## Hf4ZnInC2 (space group P-6m2), neutral Hf-on-Zn antisite, 32-atom cell, from the pure elements
SevenNet-l3i5 (machine-learned potential) results
formation energy: 0.92 eV

## β-Gd2Mo3O12 (space group P-42_1m, #113)
MS1 results
remark: doubtful: it includes the strain energy of another functional's geometry
formation energy: -2.60 eV per atom

## (010)-oriented orthorhombic rhodium nickel silicide RhNi3Si2 surface (space group Pmc2_1, #26), 20.7 Å thick film
HSE results
remark: doubtful
work function: 4.63 eV

## (010)-oriented orthorhombic La3Pt2NiZnSn2 surface (space group Amm2, #38), 12.9 Å thick film
HSE results
density of states within about 0.2 eV of the Fermi level: 0.537 states/eV per atom

## (100)-oriented tetragonal intermetallic Zr2Rh2In surface (space group P4/mbm, #127), 3.7 Å thick film
HSE results
density of states within about 0.2 eV of the Fermi level: 0.704 states/eV per atom

## Ge2BiInTe5 (space group P3m1), neutral Te vacancy (site 4 of 5), 36-atom cell
optB88-vdW results
density of states within about 0.4 eV of the Fermi level: 0.314 states/eV per atom

## rhombohedral Al7P2AsSb4 (space group R3m, #160), Sn replacing Al (site 3 of 7), 1 out of 28
r²SCAN results
lattice constant a: 4.187 Å
lattice constant c: 71.92 Å
mean distance from the doped site to its 4 nearest neighbours: 2.791 Å
change in volume per atom: 0.747 %

## (110)-oriented orthorhombic sodium oxide NaO surface (space group Cmce, #64), 4.3 Å thick film
HSE results
surface energy: 0.53 J/m²